1. Y<sub>2</sub>FeC<sub>2</sub> (001) [C2/m], thickness t = 22.5 Å: HSE12s (remark: doubtful) work function Φ 2.29 eV
2. intermetallic MgAuCu2 [I4/mmm, No. 139], (100) surface, d_slab = 7.7 Å: r2SCAN+SOC work function Φ 4.08 eV
3. Ti<sub>4</sub>CSb<sub>2</sub> (001) [I4/mmm], thickness t = 21.0 Å: MS-PBEl work function Φ 3.59 eV
4. VCoGe [Pnma], (100) surface, 11.9 Å film: GGA-PBEsol work function Φ 4.12 eV
5. ScGeTe, (100)-oriented slab, around 10 Å in thickness, indices relative to the ordered structure's axes: SCAN+rVV10 work function Φ 4.49 eV
6. SrRhCoAs2 [I-4m2], (100) surface, 3.9 Å film: HSE12 (remark: doubtful) work function Φ 4.75 eV
7. Zr2Ag4Zn3 [Fmmm], (001) surface, 20.1 Å film: TASK work function Φ 4.10 eV
8. V<sub>8</sub>Sn (101) [I4/mmm], thickness t = 5.8 Å: DFT-LDA work function Φ 3.59 eV